Crystal; System; Method; Remark; non-dissociative adsorption energy (negative if bound) [eV]
bare Ru(0001); "dicarbonyl(cyclopentadienyl)cobalt adsorbed on a full inhibitor layer of aniline (bound by aniline → C6H6N* + ½ H2; 1.9 per nm²), less one molecule per cell,, 1.57 nm² cell"; r2SCAN+rVV10; not checked against measurements; -4.00